{"formula": "rhombohedral Mg3Cd5Se16 (magnesium cadmium selenide)", "sg": "No. 148", "xc": "DFT-HSE06", "computed band gap [eV]": 1.86}
{"formula": "AgBeAuSiTe4", "sg": "I-4", "xc": "DFT-HSE06", "computed band gap [eV]": 1.28}
{"formula": "hexagonal PbGa2Al3TaO11", "sg": "No. 186", "xc": "DFT-HSE06", "computed band gap [eV]": 5.14}
{"formula": "tetragonal ZnAl2SnN4 (zinc aluminum tin nitride)", "sg": "No. 82", "xc": "DD-r²SCANH with spin-orbit coupling", "computed band gap [eV]": 3.57}